First-principles data

compound; system; method; d(H-O) of the new bond, product [Å]
hydroxylated α-cristobalite SiO₂(101) with 4.9 single silanols per nm²; "reaction O-Mo(NtBu)2(NMe2)* + H2O → O-Mo(NtBu)(NHtBu)(NMe2)(OH)* (addition across a double bond; following O-H* + Mo(NtBu)2(NMe2)2 → O-Mo(NtBu)2(NMe2)* + HNMe2; the grafted Mo is bonded to one O of the surface), surface cell area 1.63 nm²"; r2SCAN+rVV10; 1.01